DFT results

Y₈C₃NSe₃ in R3̄m | DFT (r2SCAN) | formation enthalpy -1.36 eV atom⁻¹
Ta₄Ir in I4/m | DFT (r2SCAN) | formation enthalpy -0.34 eV atom⁻¹
LaAmCl6 in P-6 | r²SCAN+rVV10 | formation enthalpy -2.63 eV atom⁻¹
Sc₂Mo₃Ge₄ in Pnma | DFT (r2SCAN) | formation enthalpy -0.57 eV atom⁻¹
EuGe(PO₄)₂ in C2/m | DFT (r2SCAN) | formation enthalpy -2.51 eV atom⁻¹
TiVW₁₄ in Cmmm | DFT (r2SCAN) | formation enthalpy -0.05 eV atom⁻¹
Np3Se5 in Pnma | DFT (r2SCAN) | formation enthalpy -1.86 eV atom⁻¹
LiCaSi₂ in Pnma | DFT (r2SCAN) | formation enthalpy -0.45 eV atom⁻¹
LaYC in Pmmn | r²SCAN+rVV10 | formation enthalpy -0.29 eV atom⁻¹
Na2LiVS4 in Pmn21 | DFT (r2SCAN) | formation enthalpy -1.22 eV atom⁻¹
La₂YGe₂ in P4/mbm | DFT (r2SCAN) | formation enthalpy -0.90 eV atom⁻¹
ilesite (MnSO₄·4H₂O) | r²SCAN+U+rVV10 | formation enthalpy -1.34 eV atom⁻¹ [observed: formation enthalpy -539.7 kcal/mol for MnSO4(H2O)4 (298 K, recalculated evaluation)]
Ca₂Ni₅Si₄ in Fmmm | DFT (r2SCAN) | formation enthalpy -0.57 eV atom⁻¹
SrCoO₂Br in Cmcm | r²SCAN+U | formation enthalpy -2.00 eV atom⁻¹
NbFe₂Pd₉ in P4/mmm | DFT (r2SCAN) | formation enthalpy -0.26 eV atom⁻¹
BaYBr₅ in C2/c | r²SCAN+rVV10 | formation enthalpy -2.23 eV atom⁻¹
C₁₇H₁₄S in P1̄ | r²SCAN+rVV10 | formation enthalpy 0.00 eV atom⁻¹
NaPaBr4 in C2/m | r²SCAN+rVV10 | formation enthalpy -1.62 eV atom⁻¹
HfZrIr2 in Cmcm | DFT (r2SCAN) | formation enthalpy -0.99 eV atom⁻¹
RbLi4Ag3Cl12 in Im-3 | DFT (r2SCAN) | formation enthalpy -1.30 eV atom⁻¹
Pd₅Cu₄Au₄ in I4/m | DFT (r2SCAN) | formation enthalpy -0.10 eV atom⁻¹
Sr₂MgCuZn₂ in Ibam | DFT (r2SCAN) | formation enthalpy -0.12 eV atom⁻¹
La₈RuIr₂Pt in P2/m | DFT (r2SCAN) | formation enthalpy -0.63 eV atom⁻¹
LiMnF₄ in I4₁md | r²SCAN+U | formation enthalpy -2.94 eV atom⁻¹
MgZn in Pm-3m | DFT (r2SCAN) | formation enthalpy -0.07 eV atom⁻¹ [observed: MgZn (phase not stated): formation enthalpy -17.6 kJ/mol]
Sr₂Cu₅F₁₄ in C2/c | r²SCAN+U | formation enthalpy -2.55 eV atom⁻¹
CuGa₂Se₃S in P1 | DFT (r2SCAN) | formation enthalpy -0.56 eV atom⁻¹
C₁₂H₁₆Br₄CuN₂ in P1̄ | r²SCAN+rVV10 | formation enthalpy -0.18 eV atom⁻¹
SrCaRh2Ge2 in P4mm | DFT (r2SCAN) | formation enthalpy -0.78 eV atom⁻¹
Ca₃Cu₇Al₂ in R3̄m | DFT (r2SCAN) | formation enthalpy -0.19 eV atom⁻¹
RuIr2 in P-3m1 | DFT (r2SCAN) | formation enthalpy -0.02 eV atom⁻¹
Rb₆ZnO₄ in P6₃mc | DFT (r2SCAN) | formation enthalpy -1.24 eV atom⁻¹